Calculated properties

| crystal | symmetry | system | functional | volume [A^3/atom] |
|---|---|---|---|---|
| ZrTiS4 | P-4m2, tetragonal | under 4 GPa pressure | DFT-LDA | 17.8 |
| Ti2NbMoS8 | C2/m, monoclinic | biaxially strained by +0.5% in the (100) plane | DFT (PBEsol) | 18.2 |
| NbV3O8 | Cmmm, orthorhombic | - | SCAN | 10.3 |
| Sn3Ge5 | Pmm2, orthorhombic | - | r2SCAN meta-GGA | 27.3 |